crystal	symmetry	system	method	remark	result
PtLaGe3(100) slab	P2/m, #10	17.0 Å film	HISS	-	density of states within about 0.2 eV of the Fermi energy 0.271 states/eV per atom
Sc2Bi2Se4TeS	C2/m	-	DFT-HSE06	-	theoretical energy gap 1.46 eV
GaZn2Rh(11-20) slab	P6_3/mmc, #194	10.4 Å film	DFT (LDA)	-	vacuum work function 4.49 eV
Zn4Ba3Ge2	C2/m, #12	neutral vacancy on the Ge sublattice, 27-atom cell	DFT-r2SCAN	-	average outward displacement of the defect's nearest neighbors 0.304 angstrom; largest displacement magnitude among host-lattice atoms 0.350 angstrom
CoPTe	P213	(001) surface, 11.5 Å film	WC	-	VBM depth below vacuum 4.78 eV
Cd2BaK2Te4(010) slab	C2/m, #12	6.9 Å film	HISS	doubtful: it includes the strain energy of another functional's geometry	surface energy σ 0.45 J/m²
Mg2RaS3(010) slab	Immm, #71	5.2 Å film	DFT-HSE06	-	EA 2.14 eV
GaZnTiZr	I-4m2, #119	Sc atom occupying a Zr lattice site, 1 in 8	DFT-r2SCAN	-	energy of substitution -0.04 eV
VCsN2	Fd-3m, #227	neutral vacancy on the vanadium sublattice, 32-atom cell	mBEEF	-	theoretical largest Eg near the Fermi energy 0.631 eV; theoretical energy gap between occupied and unoccupied states 0.000 eV
BiSc5Se4	Immm, #71	-	r2SCAN+SOC	-	density of states within about 0.4 eV of the Fermi energy 0.585 states/eV per atom
RbCl2F	Cm, #8	-	DFT-HSE06	-	theoretical largest Eg near the Fermi energy 4.487 eV; theoretical energy gap between occupied and unoccupied states 4.487 eV
Ga4ZnSr2Ge3	P-4m2, #115	neutral vacancy on the Ga sublattice (site 3 of 3), 30-atom cell	SOGGA11	-	density of states within about 0.4 eV of the Fermi energy 0.287 states/eV per atom